Simulation summary

At the LDA on r²SCAN+rVV10 geometries level, an unsupported (100) nanosheet comprising 6 cationic layers of orthorhombic Pca21-ZrO2 (bulk polarization along c, pristine surfaces) (remark: not checked against measurements) shows a surface energy σ (mean of both faces) of 1.74 J/m2, an E − E(bulk monoclinic P21/c) of 505.2 meV per cation, a relative energy of the parent bulk polymorph, referenced to bulk monoclinic P21/c of 40.1 meV per cation and a magnitude of the vacuum-level offset between the two faces of 0.00 eV.
At the rev-vdW-DF2//r²SCAN+rVV10 level, the etch step (*CH2)(*O)2SiF + CH3F(g) → (*O)2SiF2 + *CH2(CH3) (CH3F breaking the Si-C back bond; CH2 in place of one of the site's O neighbours) on α-cristobalite SiO2(101) with 4.9 single Si-OH groups per nm² (A = 1.63 nm² per surface cell) (remark: r2SCAN+rVV10 missed its lab check on barriers; the product probably lies well above its usual form) shows an energy barrier for the back reaction of 3.56 eV.
At the r²SCAN+rVV10 level, single Li atom on S-deficient freestanding monolayer 1T-TiS2, one S atom removed from the top surface (in its adsorbed configuration, reached from the upper face) (remark: this method missed its lab check) shows a height above the mid-plane of the sheet of 2.79 Å.
According to optB88-vdW//rev-vdW-DF2, RuO4 adsorbed on Ru(0001) already carrying 11.8 H adatoms per square nanometre (lateral cell area: 1.02 nm²) (remark: the same calculation in rev-vdW-DF2 missed its lab check on clean surfaces; it may split as it lands; an adsorbed state may be short-lived; a ligand has nearly left the adsorbed molecule) has a shift in adsorption energy vs. the clean surface (positive if weaker) of 1.20 eV.
At the r²SCAN-D4//ωB97X-D3(BJ) level, gas-phase CH3OH activation by Mo(CO)5 through oxidative addition to yield MoH(CH3O)(CO)5 (remark: the same calculation in ωB97M-V missed its lab check on transition metals' reaction enthalpies) shows an enthalpy of reaction at 298 K of 16.8 kJ/mol.
At the optB88-vdW//r²SCAN+rVV10 level, the reaction [C2H3O2]* + MoOCl4 → Cl* + [C2H3O2]MoOCl3* at a full inhibitor layer of acetic acid (bound by AcOH + OH* → C2H3O2* + H2O; 5.4 per nm²) on amorphous Al2O3 film surface with an areal OH density of 7.2/nm² (slab cell with a surface area of 1.11 nm²) (remark: not checked against measurements; an unconfirmed saddle; one patch of a glass that a learned potential made; other bonds change too; the reference layer relaxed to a lower form; the slab has a lower form) shows a saddle-point energy relative to the isolated reactants of 1.04 eV and an activation energy Ea referenced to the adsorbed state of 2.03 eV.
According to hybrid DFT (HSE06), substitutional Te in diamond cubic Si (Fd-3m) (charge +1, spin 1/2, about Td symmetry, nucleus: Te with 4 Si at 2.64 to 2.65 Å, part of the defect, 2.64 Å from the atom with the most spin) (remark: probably depends on the cell's size; sensitive to the k-mesh; the isotropic part lacks core polarization; in a test radical the isotropic part was over 25% off the all-electron value) has an isotropic ¹²⁵Te hyperfine coupling a of -3645 MHz and an axial ¹²⁵Te hyperfine coupling b (A∥ = a + 2b) of 0.00 MHz.
According to DFT (PBEsol), HfO2 (polar orthorhombic, No. 29) doped with V on 6.25% of cation sites and N on 3.12% of anion sites (zero stress, one Hf30V2O62N2 special quasirandom structure (SQS)) (remark: not checked against measurements) has a BH of 179 GPa and an isotropic aggregate shear modulus, (GV + GR)/2 of 100 GPa.
At the HSE06 on r²SCAN+rVV10 geometries level, wz-GaN with a cation-site Gd concentration of 16.7% (-2% biaxially strained (0001) film, disorder represented by a single Ga40Gd8N48 SQS, concerted polarization flip through the flat-layered hexagonal structure) (remark: not checked against measurements) shows a ferroelectric switching barrier of 522.9 meV per formula unit.
At the ωB97M-V/SMD//B3LYP-D4 level, the second transition state in the aqueous cleavage of the Ge-O bond of GeCl2(OH)-OGeH3 (a cluster model of GeO2) by H2O2 (keeping its O-O bond) (3 further explicit waters, etchant at 1 mol/L, associative path; at this point: H transfer) shows a Wiberg bond order between the central Ge and the leaving O of 0.56, an intrinsic atomic orbital partial charge on the central germanium atom of 1.43 e and an IAO partial charge of the leaving oxygen atom of -0.84 e.
According to rev-vdW-DF2, CO2 adsorbed on Cu(111) has an O–C bond length in the adsorbate of 1.17 Å.
According to ωB97M-V/SMD//B3LYP-D4, the intermediate in the aqueous cleavage of the Ge-Ge bond of GeF3-GeH3 (a cluster model of germanium) by HF (3 further explicit waters, etchant at 1 mol/L, associative path; at this point: adduct) has a Ge-Ge WBO (bond to leaving group) of 0.90, an intrinsic atomic orbital partial charge on the central germanium atom of 1.48 e and an IAO partial charge of the leaving germanium atom of 0.31 e.
According to ωB97M-V/SMD//B3LYP-D4, aqueous-phase Si–O bond scission by H3PO4 + H3O⁺ in the SiO2 model cluster SiF3-OSiH3 (1 M pre-complexed etchant, +3 explicit H2O, associative route) (remark: this method missed its lab check; rough, as its top isn't a saddle) has an in vacuo electronic energy contribution to the free energy of activation at 25 °C of 27.6 kJ/mol, a continuum solvation contribution to the Gibbs energy of activation at 25 °C of -27.3 kJ/mol, a ZPE correction to the activation free energy at 25 °C of -1.2 kJ/mol, a finite-temperature enthalpy correction to the Gibbs free energy barrier (without ZPVE) at 25 °C of 2.1 kJ/mol and an entropic barrier −TΔS‡ at 25 °C of 50.3 kJ/mol.
According to scalar-relativistic ωB97M-V, a two-atom system of uncharged Fe and Sn in free space (lowest-lying state found, central collision (b = 0), energy in the centre-of-mass frame) (remark: not checked against measurements) has a classical turning point at 1000 eV of 0.614 Å and a classical turning point at 3000 eV of 0.4393 Å.
At the hybrid DFT (HSE06) level, S replacing O in InGaZnO4 (P2/m) (Ga and Zn ordered in rows, charge +1, spin 1/2, on the O site with 2 Ga and 2 Zn at a mean 2.03 Å, about Cs symmetry, nucleus: O with 2 Ga at 1.89 Å and 1 Zn at 2.02 Å, 2.92 Å from the atom with the most spin) (remark: this charge is never the stable one) shows a ¹⁷O A-tensor eigenvalue of smallest magnitude of -8.41 MHz, a ¹⁷O principal hyperfine coupling constant (middle by magnitude) of -8.52 MHz, a largest-magnitude principal value of the ¹⁷O hyperfine tensor of -27.8 MHz and a core-polarisation term of the isotropic ¹⁷O HFCC of 5.13 MHz.
At the ωB97M-V/SMD//B3LYP-D4 with no outer waters level, the [Sr(C2H4NO2)(H2O)7]⁺ cation in water (dodecahedral, singlet, ligand bound by 1 carboxyl O; ligand, in any protonation state: glycinate) shows an IAO charge on Sr of 1.78 e, an intrinsic atomic orbital charge on the glycinate ligand of -0.72 e, a mean IAO partial charge on the H₂O ligands of -0.01 e and an IAO partial charge of the most positively charged hydrogen atom of 0.426 e.
At the DFT (PBEsol) level, Pd on Al's site in B2 RuAl (Pm-3m) (remark: not checked against measurements) shows a relaxation volume of 2.4 Å³, a biaxial strain coefficient of the formation energy, (001) plane, tensile strain positive of -34 meV/% and a strain derivative of the defect formation energy under uniaxial tension along [100] of -12 meV/%.
According to HSE06 on r²SCAN geometries, an O atom (bonded to 3 In and 1 Zn; 3.63 Å from the defect) at an O vacancy (charge 0; the missing O was bonded to 1 In, 1 Ga and 1 Zn; nearest metals Ga at 1.4 Å, In at 1.8 Å, Zn at 2.0 Å, In at 3.6 Å and In at 3.8 Å) in amorphous In-Ga-Zn-O (In:Ga:Zn = 2:1:1) (remark: such values missed their lab check; a learned potential made the glass) has a C_Q (e²qQ/h) of ¹⁷O of 3.35 MHz.
At the scalar-relativistic PBE0 level, a two-atom system of uncharged S and Ir in free space (lowest-lying state found, central collision (b = 0), energy in the centre-of-mass frame) (remark: not checked against measurements) shows a classical turning point at 300 eV of 0.823 Å, a classical turning point at 1000 eV of 0.589 Å and a classical turning point at 3000 eV of 0.4158 Å.
At the ωB97M-V//ωB97X-D3(BJ) level, the gas-phase dissociative electron attachment e⁻ + Te(OH)(OMe) → Te(OMe)⁻ + OH (remark: not checked against measurements) shows a thermodynamic energy threshold E_thr at 0 K of 0.96 eV.
According to hybrid DFT (HSE06), a Si dangling bond with mixed back-bonding (two C, one N) near nitrided-SiO2-covered 4H-SiC(11-20) (0.6 Å into the 4H-SiC from interface 2, total charge 0, reaction: Si-H → bare Si + H on a nearby anion) (remark: one path at one site in one model; this method missed its lab check) has a forward energy barrier of 3.26 eV, a barrier height for the reverse reaction of 1.50 eV and a reaction energy ΔEr (EFS − EIS) of 1.77 eV.
According to DFT (r2SCAN), a pair made of a vacancy on the La sublattice and a H interstitial defect in A-type La2O3 (lowest-energy structure taken separately for each charge) (remark: the pair may not be bound; not checked against measurements) has a transition level (2−/4−) above Ev of 3.35 eV, a pressure coefficient of the (-2/-4) transition level relative to the valence band maximum of 34 meV/GPa and a linear pressure coefficient of E_CBM − ε(-2/-4) of -33 meV/GPa.
At the r²SCAN with HSE06 band edges level, Sb on In's site in bixbyite In2O3 (Ia-3) (on the 8a site with 6 O neighbours at a mean 2.18 Å, in the growth that favours it most, with chemical potentials relative to the elements of -0.22 eV for Sb and -1.34 eV for In) (remark: not checked against measurements) shows a formation energy at the VBM for charge state +2 of -5.05 eV and a defect formation enthalpy with the Fermi energy at midgap of -2.45 eV.
According to rev-vdW-DF2, the reaction Mo(C6H6)(CO)3* + O* → Mo(cyclo[CCHCHCHCHCH])(CO)3* + OH* on Mo(110) has a d(C–H) at the transition state for the bond being cleaved of 1.53 Å, a transition-state H–O distance for the bond being formed of 1.21 Å, a magnitude of the imaginary vibrational wavenumber at the saddle point, slab kept rigid of 1365 1/cm, a q_Bader(ads) at the TS of -3.47 e and a change in forward activation energy on including zero-point energy of -0.26 eV.
According to LAK + Boltzmann transport with a constant mean free path, β-LiPb (Pm-3m) (relaxed using the r2SCAN functional) (remark: not checked against measurements; the lattice has imaginary phonons at 295 K in one or more functionals) has a transverse orbital magnetoresistance Δρ/ρ at Bλ = 100 T nm (averaged over three axes) of 1.9 %, a transverse orbital magnetoresistance Δρ/ρ at Bλ = 1000 T nm (averaged over three axes) of 35 %, an orbital contribution to the longitudinal magnetoresistance at Bλ = 100 T nm, averaged over x, y and z of 0.59 % and an orbital contribution to the longitudinal magnetoresistance at Bλ = 1000 T nm, averaged over x, y and z of 9.6 %.
According to transition-state theory on r²SCAN+rVV10, the reaction [C6H6N]* + MoCl5 → Cl* + [C6H6N]MoCl4 at a full inhibitor layer of aniline (bound by aniline + OH* → C6H6N* + H2O; 2.7 per nm²), less one molecule per cell, on amorphous TiO2 film surface with an areal OH density of 4.1/nm² (1.46 nm² surface unit cell, gas-phase pressure of 10 Pa) (remark: not checked against measurements; from a constrained structure, not a true saddle; in the adsorbed product the ligand only bridges to the surface; one patch of a glass that a learned potential made; the products lie above the transition state; with estimated vibrations) has a log10 of the reverse rate constant in s⁻¹ at 400 °C of 12.1.
According to HSE06 on r²SCAN+rVV10 geometries, layered hexagonal Al0.83Sc0.17N doped with 16.7 cat% Ga, held flat (zero stress, one Al32Sc8Ga8N48 special quasirandom structure (SQS)) (remark: this method missed its lab check) has a calculated band gap (counting any defect levels) of 3.56 eV.
At the HSE06 on r²SCAN geometries level, an In atom (bonded to 6 O; to 5 O without the defect; 2.69 Å from the defect) at interstitial H (charge +1; as a hydroxyl; nearest metals Zn at 2.3 Å, In at 2.6 Å, In at 2.7 Å, In at 2.8 Å and In at 2.9 Å) in amorphous In-Ga-Zn oxide (In:Ga:Zn = 5:1:3) (remark: such values missed their lab check, which had only other elements; a learned potential made the glass; the sign means little, as η is near 1) shows an indium-115 quadrupolar coupling C_Q of 235 MHz.
At the transition-state theory on r²SCAN+rVV10 (no better than guessing on published processes) level, the initial uptake of Mo(CO)6 after the inhibitor 1-hexyne (100 Pa; a layer with a one-molecule gap in each cell wherever it stays) on bare W(110) versus amorphous Si3N4 with 4.3 NH2 and 4.3 NH per nm² (precursor partial pressure 10 Pa) (remark: this method missed its lab check on sticking probabilities; first steps on ideal surfaces, not a film's selectivity; one patch of a glass that a learned potential made; the slab has a lower form; this approach missed its lab check on selectivity; uptake on W(110) is rough) shows a log10 of the uptake selectivity for W(110) over Si3N4 (ratio of rates) at 150 °C of -11.4, a log10 of the uptake selectivity for W(110) over Si3N4 (ratio of rates) at 250 °C of -9.7 and a log10 of the uptake selectivity for W(110) over Si3N4 (ratio of rates) at 350 °C of -8.5.
At the a collision-limit estimate on ωB97M(2)//PBE0-D3(BJ) level, the gas-phase reaction Nb(NtBu)(OiPr)3 → Nb(NtBu)(OiPr)2 + OiPr (remark: not checked against measurements) shows a log10 k∞ (s⁻¹), upper bound, 200 °C of -28.8, a log10 k∞ (s⁻¹), upper bound, 300 °C of -20.0 and a log10 k∞ (s⁻¹), upper bound, 400 °C of -13.8.
At the rev-vdW-DF2 level, substitutional Mn on the W site with an adjacent H adatom in freestanding single-layer 2H-WS2 (remark: its spin or shape changed in this method; such values missed their lab check) shows a donor level (+/0) above Ev of 0.48 eV, a donor level (+/0) below Ec of 1.38 eV and an absolute (+1/0) transition level (vacuum level = 0) of -5.45 eV.
According to RPBE//rev-vdW-DF2, NH3/RhSi(011) adlayer system with Si termination (MnP-type, b < a < c) (lateral cell area: 1.58 nm²) (remark: not checked against measurements) has an E_ads per adsorbate at 0.6 nm⁻² (average, negative = bound) of -0.73 eV, an E_ads per adsorbate at 2.5 nm⁻² (average, negative = bound) of -0.55 eV and an E_ads per adsorbate at 3.8 nm⁻² (average, negative = bound) of -0.36 eV.